Calculated properties

[PET-OMat-S (machine-learned potential)] LuFe2 intermetallic (No. 227), Cu incorporated on the Fe sublattice, 1 in 16: substitution energy = 0.14 eV
[WC] Ge3Si (P63mc), Ga substituting for Ge (next to 4 Ge), 1 in 24 (remark: doubtful: it includes the strain energy of another functional's geometry): substitution energy = 0.14 eV
[PET-OMat-S (machine-learned potential)] magnesium tin antimonide (MgSnSb2) (No. 160), Bi incorporated on the Sn sublattice, 1 in 7: substitution energy = 0.47 eV
[PBE] calcium copper oxide (CaCu2O3) (No. 59), Al incorporated on the Cu sublattice, 1 in 8: substitution energy = -4.62 eV
[PBE] B1 InN, Zr incorporated on the In sublattice, 1 in 16: substitution energy = -3.74 eV
[PBE] HfTiCSi (No. 26), P incorporated on the C sublattice, 1 in 8: substitution energy = -1.22 eV
[PBEsol] GeSi3 (P2/m), B substituting for Si (next to 1 Ge and 3 Si), 1 in 24: substitution energy = 0.73 eV
[MACE-MPA-0 (machine-learned potential)] barium copper selenide (BaCu2Se2) (No. 139), Br incorporated on the Se sublattice, 1 in 10: substitution energy = -0.11 eV
[MACE-MPA-0 (machine-learned potential)] 2H-WS2 (No. 194), vanadium incorporated on the W sublattice, 1 in 8 (remark: doubtful: it includes the strain energy of another functional's geometry): substitution energy = 0.24 eV
[PET-OMat-S (machine-learned potential)] inverse spinel Mg2SnO4 (Imma), In substituting for Sn, 1 in 4: substitution energy = 2.17 eV
[LDA] GeSi3O8 (Immm), Sb substituting for Ge, 1 in 4: substitution energy = 5.30 eV
[PBEsol] hafnium tantalum carbide (HfTaC2) (No. 123), F incorporated on the C sublattice (next to 2 Hf and 4 Ta), 1 in 16 (remark: doubtful): substitution energy = -1.77 eV